## Hf-Au-Al compound HfAuAl (space group P6₃/mmc)
PET-OMat-S (machine-learned potential) results
remark: without LO-TO splitting
maximum zone-center phonon frequency (no LO-TO splitting): 305 cm-1

## cesium rhenium oxide Cs₃ReO₄ (space group I4̄2m), Ba_Cs center (site 1 of 2), site fraction 1/12
PET-OMat-S (machine-learned potential) results
remark: doubtful: it relaxed to a cell whose proportions differ from the given one's by over 8%
substitution energy: 0.05 eV